DFT results

CuPt-ordered InGaP2 (R3m, no. 160), Cr substituting for Ga (Cr_{Ga}) by r²SCAN with HSE06 band edges => ε(+1/0) − E_v 0.11 eV, E_c − ε(+1/0) 1.38 eV, ε(0/-1) − E_v 0.87 eV, E_c − ε(0/-1) 0.62 eV
HfO2 (Pca21), Al on Hf's site next to Y on Hf's site by r²SCAN => metastable ε(0/-1) − E_v 0.62 eV, metastable ε(-1/-2) − E_v 0.59 eV
BaCaCuO3 (C2/m, no. 12), (11-1) surface plane, Ca-terminated, with 2 O beneath, from the bulk band edges by r²SCAN => EA 2.34 eV
AlB2-type TaB2 (P6/mmm), dilute Si solute by r²SCAN (remark: it replaces B; with a chemical potential of -0.46 eV for the replaced atom) => solution energy E_sol (elemental solute reference) 3.22 eV